hydroxylated α-Al<sub>2</sub>O<sub>3</sub>(0001) slab carrying 15.3 bridging OH groups per square nanometer of surface, surface O atom (bonded to 2 Al, and to Zr of the adsorbate; 0.1 Å above the adsorbate-free surface's top heavy atom; one of 2 alike) beside the adsorbed product of the step O-H* + O-Zr(C5H5)(NMe2)2* → (O)2Zr(C5H5)(NMe2)* + HNMe2 (earlier: ZrCp(NMe2)3 binds at O-H and loses NMe2 as HNMe2), adsorbate coverage of 0.73 per nm² | r2SCAN+rVV10 (remark: the product may have lower forms) | minimum O–Al bond length 1.81 Å | maximum O–Al bond length 2.00 Å | O–Zr bond length to the adsorbate 1.95 Å